1. Pd2NiCd (Pmm2), FM state: TPSS (remark: doubtful) DOS near E_F (about ±0.4 eV) 0.897 states/eV per atom, spin polarization near E_F -25.35 %